Compound & Space group & Case & Theory & Result & expt. \\
\hline
tetragonal Fe4Co5Ni & P4/mmm & - & EAM (force field) & lowest zone-centre optic mode frequency (negative when imaginary) 88.46 cm^-1 & - \\
rhombohedral ZnSnN2 & R3m & fixed ZnGeN2 cell & DFT (PBEsol) & lowest zone-centre optic mode frequency (negative when imaginary) 55.40 cm^-1 & - \\
Si2N2O & Cmc21 & -1.2% biaxial strain in the (010) plane & DFT (PBEsol) & lowest zone-centre optic mode frequency (negative when imaginary) 185.4 cm^-1; mean high-frequency relative permittivity 3.402; directionally averaged long-wavelength refractive index 1.844 & unstrained Si2N2O (sinoite, Cmc21): refractive index = 1.855 (at 589 nm, middle principal value) \\
orthorhombic Cu5Cl3Br2 & Immm & - & PET-OMat-S (machine-learned potential) & lowest zone-centre optic mode frequency (negative when imaginary) -73.20 cm^-1 & - \\
1T-TiSe2 & - & under an applied pressure of 3 GPa & optB88-vdW & lowest zone-centre optic mode frequency (negative when imaginary) 140.3 cm^-1 & - \\
RbZnF3 & Pm-3m & on the lattice of RbCdF3 & LDA+U & lowest zone-centre optic mode frequency (negative when imaginary) -144.5 cm^-1; mean high-frequency relative permittivity 2.461; directionally averaged long-wavelength refractive index 1.569; linear birefringence (e-ray index minus o-ray index) 0.000 & - \\
tetragonal BaPbSn2O6 & P4/mmm & - & SevenNet-l3i5 (machine-learned potential) & lowest zone-centre optic mode frequency (negative when imaginary) -81.17 cm^-1 & - \\
tetragonal Ba2ZrSnO6 & P4/mmm & -1.2% isotropic strain within the (001) plane & DFT (PBEsol) & lowest zone-centre optic mode frequency (negative when imaginary) 88.88 cm^-1; mean high-frequency relative permittivity 4.749; directionally averaged long-wavelength refractive index 2.179; linear birefringence (e-ray index minus o-ray index) 0.003 & - \\
trigonal Hg6SSe5 & P3m1 & - & Stillinger-Weber (force field) & lowest zone-centre optic mode frequency (negative when imaginary) 22.39 cm^-1 & - \\
cubic CsCl & Pm-3m & -4.5% isotropic strain within the (110) plane & DFT (PBE) & lowest zone-centre optic mode frequency (negative when imaginary) 63.49 cm^-1; mean high-frequency relative permittivity 2.848 & unstrained CsCl (CsCl type, Pm-3m): electronic permittivity = 2.6 (infrared reflectivity oscillator fit) \\
trigonal InScAl2N4 & P3m1 & - & DFT (PBE) & lowest zone-centre optic mode frequency (negative when imaginary) 84.94 cm^-1; mean high-frequency relative permittivity 5.862 & - \\
orthorhombic WMo3S8 & Pmm2 & - & PBE+D3(BJ) & lowest zone-centre optic mode frequency (negative when imaginary) 33.86 cm^-1; mean high-frequency relative permittivity 12.46; directionally averaged long-wavelength refractive index 3.530 & - \\
hexagonal CoRu2Ni & P-6m2 & - & PET-OMat-S (machine-learned potential) & lowest zone-centre optic mode frequency (negative when imaginary) 114.6 cm^-1 & - \\
cubic TiNiSi & F-43m & - & DFT (PBEsol) & lowest zone-centre optic mode frequency (negative when imaginary) 304.1 cm^-1 & - \\
tetragonal TiV2N3 & I4/mmm & - & PET-MAD-S 1.6 (machine-learned potential) & lowest zone-centre optic mode frequency (negative when imaginary) -79.75 cm^-1 & - \\
hexagonal Ga2SeS & P63mc & +0.75% isotropic strain within the (0001) plane & PBE+D3(BJ) & lowest zone-centre optic mode frequency (negative when imaginary) 24.54 cm^-1 & - \\
cubic Sr2PbNbO6 & Fm-3m & - & SevenNet-l3i5 (machine-learned potential) & lowest zone-centre optic mode frequency (negative when imaginary) -194.2 cm^-1 & - \\
orthorhombic WRuIrCo & Pmmm & uniaxial strain ε = -0.75% along [100] & optB88-vdW & lowest zone-centre optic mode frequency (negative when imaginary) 84.45 cm^-1 & - \\
orthorhombic AgAu2 & Immm & under biaxial strain of -4.5% in the (001) plane, other dimensions fixed & EAM (force field) & lowest zone-centre optic mode frequency (negative when imaginary) 87.70 cm^-1 & - \\
hexagonal Ge3Si & P-6m2 & uniaxial strain ε = -2% along [0001] & PET-OMAD-S (machine-learned potential) & lowest zone-centre optic mode frequency (negative when imaginary) 50.39 cm^-1 & - \\
trigonal BaSrMg4Sb4 & P-3m1 & fixed BaSrMg4Bi4 cell & PET-MAD-S 1.6 (machine-learned potential) & lowest zone-centre optic mode frequency (negative when imaginary) 42.57 cm^-1 & - \\
InAl2As2Sb & Imm2 & - & DFT (PBEsol) & lowest zone-centre optic mode frequency (negative when imaginary) 50.16 cm^-1 & - \\
trigonal RhCo2 & P-3m1 & - & DFT (PBE) & lowest zone-centre optic mode frequency (negative when imaginary) 103.5 cm^-1 & - \\
trigonal Al4TeSeS2 & P3m1 & - & PET-OMAD-S+D3(BJ) (machine-learned potential) & lowest zone-centre optic mode frequency (negative when imaginary) 30.02 cm^-1 & - \\